{"compound": "one adsorbed Ti atom on an Ag(100) substrate", "method": "transition-state theory on r2SCAN+rVV10", "remark": "this method missed its lab check on barriers; the prefactor is assumed, and may be tenfold off", "exchange rate per path with a surface atom at 25 °C [s⁻¹]": 1400, "exchange rate per path with a surface atom at 100 °C [s⁻¹]": 110000, "exchange rate per path with a surface atom at 250 °C [s⁻¹]": 1.7e+07, "exchange rate per path with a surface atom at 400 °C [s⁻¹]": 2.9e+08}
{"compound": "rupture of the W–O linkage of WO₂(OH)-OWO₂OH (a molecular model of WO₃) in water on attack by HO₂⁻ (whose O–O linkage stays intact)", "system": "explicit solvation by 3 extra H2O, etchant conc. 1 M, alternate mechanism to the lowest found, via initial addition of the new ligand to the metal", "method": "r2SCAN-D4/SMD//B3LYP-D4", "remark": "this method missed its lab check; the metal has fewer neighbors than in many solids, so may react far more easily than its film; the metal may hold too few waters; ωB97M-V's barriers on metals are below measured ones; forms with a further bridge, which can be much lower, were left out", "overall free-energy barrier ΔG‡ (25 °C, largest climb from the reactants or any earlier minimum) [kJ mol⁻¹]": 42.6}
{"compound": "cubic GaAs", "system": "complex of Zn incorporated on the Ga sublattice and the As vacancy (ZnGa–VAs), total spin moment of 0 μB in the 0 charge state and 1 μB in the -1 charge state, with a metastable structure in the 0 charge state", "method": "HSE06", "remark": "one charge is never the lowest (negative U); one vibration describes it poorly; such values missed their lab check", "Huang–Rhys factor in charge state 0, starting from the geometry of charge state -1": 33, "effective phonon energy at charge 0, 0/-1 configuration coordinate [meV]": 11, "Huang–Rhys factor in charge state -1, starting from the geometry of charge state 0": 40, "effective phonon energy at charge -1, 0/-1 configuration coordinate [meV]": 12, "spectral width of the emission at T = 0 K (h⁺ capture, initial q = -1) [eV]": 0.13}
{"compound": "bare Ir(111)", "system": "surface Ir atom (bonded to H and 9 Ir; level with the adsorbate-free surface's top heavy atom; one of 3 alike) beside reacted SiH2(NMe2)2 (split into C4H12N2Si (on Ir) and 2 × H (on Ir)), coverage 0.98 per nm²", "method": "r2SCAN ΔSCF on r2SCAN+rVV10 geometries", "remark": "its lab check passed, but had no case like this; other products may be lower", "Ir 4f7/2 binding energy (referenced to the Fermi level, calibrated to one measured line) [eV]": 60.36, "XPS chemical shift of Ir 4f7/2 from the substrate component [eV]": -0.45, "Ir 4f7/2 initial-state shift vs. the substrate line [eV]": -0.47, "final-state (screening) contribution to the Ir 4f7/2 binding energy shift from the substrate line [eV]": 0.02}
{"compound": "zinc-blende SiGe", "space_group": "F-43m", "system": "B on Ge's site next to Sb on Si's site, an ordered alloy, charge 0, C3v symmetry, local vibrational mode: the 3rd highest of 3, 2-fold degenerate, in a phonon gap", "method": "r2SCAN", "remark": "its lab check passed, but had no case like this", "¹¹B→¹⁰B isotope shift of the harmonic frequency for the defect's B atom [cm^-1]": 1.6}
{"compound": "β-Si3N4(0001) with 6.0 NH2 and 6.0 NH per nm²", "system": "reaction Ga-N-H* + SiH2I2 → Ga-N-SiH2I* + HI (next cycle's ligand exchange; following N-H* + GaMe3 → N-GaMe2* + CH4 and then N-GaMe2* + NH3 → N-GaMe(NH2)* + CH4 and then N-GaMe(NH2)* + NH3 → N-Ga(NH2)2* + CH4; the grafted Ga is bonded to one N and one NH2 of the surface), 1.50 nm² cell", "method": "r2SCAN+rVV10", "Δμ⊥ per cell after the step vs. the surface before it (positive outward, any gas product removed) [e Å]": -0.30}
{"compound": "hydroxylated m-HfO₂(001) surface at a bridging OH coverage of 7.6 nm⁻²", "system": "band of the O-H stretch of hydrogen-bonded OH bonded to two Hf (the higher in wavenumber of 2 such; one mode per cell) at the reacting site after the step O-H* + (O)2HfCl2* → (O)3HfCl* + HCl (earlier: HfCl4 binds at O-H and loses Cl as HCl, then the grafted group loses Cl as HCl to another O-H; one surface proton had also moved), supercell cross-section 1.1 nm²", "method": "r2SCAN+rVV10", "remark": "not checked against measurements; the product may have lower forms", "infrared band strength per cell for out-of-plane polarisation [km/mol]": 4.1}
{"compound": "amorphous Ga-Zn mixed oxide with a molar Ga-to-Zn ratio of 1:1", "system": "Ga atom (bonded to 4 O; 3.86 Å from the defect) at an O vacancy holding one H (charge -1; as H on metal; the missing O was bonded to 1 Ga and 3 Zn; nearest metals Zn at 1.7 Å, Ga at 1.7 Å, Zn at 1.8 Å, Zn at 2.1 Å and Zn at 3.7 Å)", "method": "LAK on r2SCAN geometries", "remark": "such values missed their lab check; a learned potential made the glass; it may ionize in a larger cell; metals trap two of the electrons", "C_Q (e²qQ/h) of ⁷¹Ga [MHz]": -18.7}
{"compound": "amorphous In-Ga oxide (In:Ga = 2:1)", "system": "O atom (bonded to 3 Ga; 3.38 Å from the defect) at interstitial H (charge -1; as a hydroxyl; nearest metals Ga at 2.4 Å, In at 2.7 Å, In at 2.8 Å, Ga at 2.8 Å and In at 3.0 Å)", "method": "HSE06 on r2SCAN geometries", "remark": "such values missed their lab check; a learned potential made the glass; it may ionize in a larger cell; metals trap two of the electrons, and in HSE06 such forms are almost never as stable as charge +1", "¹⁷O NMR quadrupolar coupling parameter C_Q [MHz]": 5.54}
{"compound": "hydroxylated rutile SnO₂(110) with 4.7 terminal OH and 4.7 μ-OH per nm²", "system": "reaction O-H* + Sn(iPr)(NMe2)3 → O-Sn(iPr)(NMe2)2* + HNMe2 (first ligand exchange), periodic surface cell, 1.29 nm²", "method": "RPBE//r2SCAN+rVV10", "remark": "not checked against measurements; other bonds change too; sensitive to the slab's thickness", "reaction energy after desorption of the gaseous product, relative to the separated reactants [eV]": 0.00, "reaction energy ΔE, separated reactants → adsorbed products (before desorption) [eV]": 0.30, "energy cost of desorbing the gaseous product from the surface [eV]": -0.30}
{"compound": "In₂O₃ in the amorphous phase", "system": "O atom (bonded to 3 In; 1.78 Å from the defect) at interstitial H (charge +1; as a hydroxyl; nearest metals In at 2.4 Å, In at 2.7 Å, In at 2.8 Å, In at 2.9 Å and In at 3.7 Å)", "method": "HSE06 on r2SCAN geometries", "remark": "such values missed their lab check; a learned potential made the glass; the sign means little, as η is near 1", "¹⁷O NMR quadrupolar coupling parameter C_Q [MHz]": 3.52}
{"compound": "Ti-O bond breaking by F⁻(aq) in TiO₂ modeled as a Ti(OH)₃-OTi(OH)₃ cluster", "system": "1 M etchant, no further explicit water, pathway beginning with the metal binding the incoming group", "method": "LC-ωPBE-D3(BJ)/SMD//B3LYP-D4", "remark": "this method missed its lab check; the metal has fewer neighbors than in many solids, so may react far more easily than its film; the metal may hold too few waters; with so few waters the barrier may be far off; ωB97M-V's barriers on metals are below measured ones; forms with a further bridge, which can be much lower, were left out", "overall free-energy barrier ΔG‡ (25 °C, largest climb from the reactants or any earlier minimum) [kJ mol⁻¹]": 47.2, "per-bond log10 TST rate (rate in s⁻¹) for 1 M etchant at T = 25 °C": 4.5}
{"compound": "diamond (C)", "system": "substitutional Os (OsC), charge 0, atom: C with 3 C at 1.51 Å and 1 Os at 1.83 Å, 1.8 Å from the defect", "method": "HSE06 ΔSCF on r2SCAN geometries", "remark": "such values missed their lab check; one k-point can split like atoms by about 0.3 eV", "EB(C 1s) − EB(C 1s, perfect crystal) [eV]": -1.21}
{"compound": "ordered Hf₀.₅Zr₀.₅O₂", "space_group": "Pc", "system": "complex of F incorporated on the O sublattice and Ti incorporated on the Hf sublattice (FO–TiHf), polar orthorhombic phase, Hf and Zr in alternate (001) planes, charge -1, spin 1, on the O site with 2 Hf and 1 Zr at a mean 2.11 Å, about C1 symmetry, nucleus: F with 1 Ti at 2.19 Å, 1 Hf at 2.23 Å, 1 Zr at 2.24 Å and 1 O at 2.47 Å, part of the defect, 2.19 Å from the atom with the most spin", "method": "r2SCAN on HSE06 geometries", "net spin within the atom's Voronoi cell [electrons]": 0.032}
{"compound": "isolated Al adatom on Al(111) with in-surface W at a concentration of 1/4 ML", "method": "transition-state theory on r2SCAN+rVV10", "remark": "not checked against measurements; the added element's arrangement is assumed; the prefactor is assumed, and may be tenfold off; only a scale, as the barrier is under 3 kT", "exchange rate per path with a surface atom at 400 °C [s⁻¹]": 3.6e+11}
{"compound": "gaseous ReCl4", "system": "name: rhenium tetrachloride", "method": "G0W0@ωB97X-D3(BJ)//ωB97X-D3(BJ)", "remark": "not checked against measurements", "BE of occupied level 7 (levels counted from the highest, degeneracies grouped) [eV]": 12.8, "BE of occupied level 8 (levels counted from the highest, degeneracies grouped) [eV]": 13.1, "BE of occupied level 9 (levels counted from the highest, degeneracies grouped) [eV]": 13.5, "BE of occupied level 10 (levels counted from the highest, degeneracies grouped) [eV]": 13.6, "BE of occupied level 11 (levels counted from the highest, degeneracies grouped) [eV]": 13.9, "BE of occupied level 12 (levels counted from the highest, degeneracies grouped) [eV]": 14.2}
{"compound": "InGaZnO₄ in the amorphous phase", "system": "O atom (bonded to 3 In and 1 Zn; 3.96 Å from the defect) at interstitial H (charge +1; as a hydroxyl; nearest metals Ga at 2.6 Å, In at 2.7 Å, In at 2.7 Å, Ga at 3.0 Å and Zn at 3.4 Å)", "method": "HSE06 on r2SCAN geometries", "remark": "such values missed their lab check; a learned potential made the glass; includes a lasting rearrangement of the glass; the sign means little, as η is near 1", "¹⁷O NMR quadrupolar coupling parameter C_Q [MHz]": -2.50}
{"compound": "amorphous Ga-Zn mixed oxide with a molar Ga-to-Zn ratio of 1:5", "system": "O atom (bonded to 4 Zn; 3.22 Å from the defect) at an O vacancy (charge 0; the missing O was bonded to 1 Ga and 3 Zn; nearest metals Zn at 1.5 Å, Zn at 1.6 Å, Zn at 1.6 Å, Ga at 2.6 Å and Zn at 3.2 Å)", "method": "LAK on r2SCAN geometries", "remark": "such values missed their lab check; a learned potential made the glass", "¹⁷O NMR quadrupolar coupling parameter C_Q [MHz]": -1.95}
{"compound": "TiSi₂", "space_group": "Cmcm", "system": "Cd incorporated on the Ti sublattice (CdTi)", "method": "optB86b-vdW on r2SCAN geometries", "remark": "not checked against measurements", "defect formation energy of dissolved Cd, chemical potentials fixed by bulk Cd and bulk Ti [eV]": 5.09}
{"compound": "HfSiO₄", "space_group": "I4₁/amd", "system": "Fe incorporated on the Hf sublattice (FeHf), charge +1, spin 7/2, about C1 symmetry, nucleus: Si with 4 O at 1.60 to 1.66 Å, 3.32 Å from the atom with the most spin", "method": "r2SCAN on HSE06 geometries", "net spin within the atom's Voronoi cell [electrons]": -0.011}
{"compound": "CaF₂", "space_group": "Fm3̄m", "system": "Pb incorporated on the Ca sublattice (PbCa)", "method": "r2SCAN", "remark": "this charge state isn't settled", "r_min(Pb–F), charge state q = -4 [Å]": 3.10, "distance of the Pb atom from the lattice site, charge -4 [Å]": 0.77}
{"compound": "thermal ALD of NiSi from sequential Ni(PF₃)₄ and then SiH₂Cl₂ pulses on mixed Ni/Si-terminated NiSi(010) (b < a < c axis setting)", "system": "doses: 10 Pa for 2 s then 100 Pa for 10 s, with 5 s purges", "method": "a mean-field microkinetic model on rev-vdW-DF2 (worse than guessing on published processes)", "remark": "this model missed its lab check; no growth of NiSi; that may be false, as this functional puts deposition too far uphill", "net GPC (Ni, 100 °C) [atoms/nm²]": 0.00, "net GPC (Si, 100 °C) [atoms/nm²]": 0.00, "net GPC (Ni, 200 °C) [atoms/nm²]": 0.00, "net GPC (Si, 200 °C) [atoms/nm²]": 0.0086, "net GPC (Ni, 300 °C) [atoms/nm²]": 0.00, "net GPC (Si, 300 °C) [atoms/nm²]": 0.00}
{"compound": "amorphous In-Ga mixed oxide with a molar In-to-Ga ratio of 3:1", "system": "In atom (bonded to 4 O; to 6 O without the defect; 2.78 Å from the defect) at an O vacancy (charge 0; the missing O was bonded to 4 In; nearest metals In at 1.7 Å, In at 2.2 Å, In at 2.4 Å, In at 2.8 Å and In at 3.3 Å)", "method": "r2SCAN", "remark": "such values missed their lab check, which had only other elements; a learned potential made the glass; it may ionize in a larger cell", "¹¹⁵In quadrupole coupling C_Q (eQV_zz/h) [MHz]": -368, "quadrupolar asymmetry parameter ηQ": 0.55}
{"compound": "gaseous Zr(NHtBu)(OMe)3", "system": "name: (tert-butylamido)trimethoxozirconium", "method": "binary-encounter-Bethe (BEB) theory on G0W0 levels//ωB97X-D3(BJ)", "remark": "not checked against measurements", "10 eV total electron ionisation (EI) cross-section [Å²]": 0.293, "12 eV total electron ionisation (EI) cross-section [Å²]": 1.57, "15 eV total electron ionisation (EI) cross-section [Å²]": 4.75, "20 eV total electron ionisation (EI) cross-section [Å²]": 12.3, "30 eV total electron ionisation (EI) cross-section [Å²]": 23.0, "50 eV total electron ionisation (EI) cross-section [Å²]": 32.1}